crystal & symmetry & functional & remark & energy relative to the composition-weighted average of BaSr$_3$Sb$_2$O and BaPb$_3$Sb$_2$O in their I4mm forms [meV atom⁻¹] \\
\hline
tetragonal BaSr$_2$PbSb$_2$O & I4mm & r2SCAN0+SOC & doubtful: the cell and its end members may not have kept one structure & -39.78 \\